Simulation summary

| Formula | Space group | System | Functional | Result |
|---|---|---|---|---|
| InAl<sub>2</sub>GaO<sub>6</sub> | R3 | +3% isotropic strain within the (0001) plane | PBE | lowest optical phonon at the zone centre (negative if imaginary) 144.3 cm⁻¹; mean electronic relative permittivity 4.204; long-wavelength refractive index (mean over directions) 2.050; birefringence (extraordinary less ordinary index) -0.069 |
| InN | - | -2.25% biaxial (11-20) strain at constant perpendicular cell length | PBEsol | lowest optical phonon at the zone centre (negative if imaginary) 78.88 cm⁻¹ |
| BiGaSe<sub>2</sub>Te | R3m | - | PET-MAD-S 1.6+D3(BJ) (machine-learned potential) | lowest optical phonon at the zone centre (negative if imaginary) -37.36 cm⁻¹ |
| Ni<sub>2</sub>In<sub>3</sub> | P-3m1 | -1% isotropic strain within the (0001) plane | PBE | lowest optical phonon at the zone centre (negative if imaginary) 107.3 cm⁻¹ |
| SnCdSeTe | Pmm2 | - | PET-OMat-S (machine-learned potential) | lowest optical phonon at the zone centre (negative if imaginary) 25.43 cm⁻¹ |
| CsKSnN<sub>2</sub> | P-4m2 | - | PET-OMat-S (machine-learned potential) | lowest optical phonon at the zone centre (negative if imaginary) -247.6 cm⁻¹ |
| Be<sub>3</sub>SbBi | Pmm2 | - | PET-OMat-S (machine-learned potential) | lowest optical phonon at the zone centre (negative if imaginary) -81.86 cm⁻¹ |
| B1 NbC | - | +1.6% isotropic strain within the (001) plane | MEAM (force field) | lowest optical phonon at the zone centre (negative if imaginary) 507.2 cm⁻¹ |
| Cs2TlFeF6 | Fm-3m | - | LDA | lowest optical phonon at the zone centre (negative if imaginary) -40.98 cm⁻¹ |
| Cd2HgZnSe4 | P3m1 | - | SevenNet-0 (machine-learned potential) | lowest optical phonon at the zone centre (negative if imaginary) 23.77 cm⁻¹ |
| 1T-HfSe<sub>2</sub> | P-3m1 | -1.5% isotropic strain within the (0001) plane | LDA | lowest optical phonon at the zone centre (negative if imaginary) 97.40 cm⁻¹ |
| Sr<sub>3</sub>Hf<sub>2</sub>NbO<sub>9</sub> | P4/mmm | - | MACE-MPA-0 (machine-learned potential) | lowest optical phonon at the zone centre (negative if imaginary) -38.36 cm⁻¹ |
| SrB<sub>6</sub> | Pm-3m | - | PBEsol | lowest optical phonon at the zone centre (negative if imaginary) 158.5 cm⁻¹ |
| WMoS<sub>2</sub>Se<sub>2</sub> | P-6m2 | +1.5% isotropic strain within the (0001) plane | PBE+D3(BJ) | lowest optical phonon at the zone centre (negative if imaginary) 31.66 cm⁻¹ |
| Al<sub>2</sub>AsSb | R3m | +1.6% isotropic strain within the (10-10) plane | SevenNet-0 (machine-learned potential) | lowest optical phonon at the zone centre (negative if imaginary) 65.24 cm⁻¹ |
| CsCl-type SiRu | Pm-3m | +1.6% isotropic strain within the (001) plane | PBEsol | lowest optical phonon at the zone centre (negative if imaginary) 216.7 cm⁻¹ |
| MoSTe | R3m | - | LDA | lowest optical phonon at the zone centre (negative if imaginary) 164.6 cm⁻¹ |
| Sb<sub>3</sub>AsSe<sub>3</sub> | R3m | in the unit cell of Tl<sub>3</sub>AsSe<sub>3</sub> | PBEsol | lowest optical phonon at the zone centre (negative if imaginary) 37.85 cm⁻¹ |
| alpha-Rh<sub>2</sub>O<sub>3</sub> | - | +0.8% isotropic strain within the (0001) plane | PBE | lowest optical phonon at the zone centre (negative if imaginary) 186.7 cm⁻¹ |
| Zn<sub>4</sub>TeSe<sub>3</sub> | P-43m | 8 GPa | PBE | lowest optical phonon at the zone centre (negative if imaginary) 48.16 cm⁻¹; birefringence (extraordinary less ordinary index) 0.000 |
| kotulskite (PdTe) | - | - | WC | lowest optical phonon at the zone centre (negative if imaginary) 76.71 cm⁻¹ |
| PbGeSi<sub>2</sub>N<sub>4</sub>O<sub>2</sub> | P1 | - | MACE-MPA-0 (machine-learned potential) | lowest optical phonon at the zone centre (negative if imaginary) 100.2 cm⁻¹ |
| Ca<sub>3</sub>CTe | Pm-3m | - | TPSS | lowest optical phonon at the zone centre (negative if imaginary) 70.59 cm⁻¹ |
| Pd2Ni3 | R-3m | - | EAM (force field) | lowest optical phonon at the zone centre (negative if imaginary) 57.21 cm⁻¹ |
| GaB<sub>2</sub>AsSb<sub>2</sub> | P3m1 | - | PET-OMat-S (machine-learned potential) | lowest optical phonon at the zone centre (negative if imaginary) 55.25 cm⁻¹ |
| beta-Ti3Au | Pm-3n | - | EAM (force field) | lowest optical phonon at the zone centre (negative if imaginary) 55.65 cm⁻¹ |
| CsCl-type TiFe | - | +3.6% isotropic strain within the (001) plane | r2SCAN | lowest optical phonon at the zone centre (negative if imaginary) 226.7 cm⁻¹ |
| Sr2NbHfO6 | P4/mmm, #123 | - | MACE-MPA-0 (machine-learned potential) | lowest optical phonon at the zone centre (negative if imaginary) -44.14 cm⁻¹ |
| Ge<sub>3</sub>Si<sub>5</sub> | Amm2 | under uniaxial strain of -1.6% in the [010] direction | SevenNet-l3i5 (machine-learned potential) | lowest optical phonon at the zone centre (negative if imaginary) 91.09 cm⁻¹ |
| perovskite CsCaF<sub>3</sub> | - | strained +3.38% in shear between [110] and [001] | PBE | lowest optical phonon at the zone centre (negative if imaginary) 73.91 cm⁻¹; mean electronic relative permittivity 2.314; long-wavelength refractive index (mean over directions) 1.521 |
| WC-type CrC | - | -1% isotropic strain within the (0001) plane | MACE-MPA-0 (machine-learned potential) | lowest optical phonon at the zone centre (negative if imaginary) 397.5 cm⁻¹ |
| Fe<sub>3</sub>Si | Pm-3m | - | PBE | lowest optical phonon at the zone centre (negative if imaginary) 207.7 cm⁻¹ |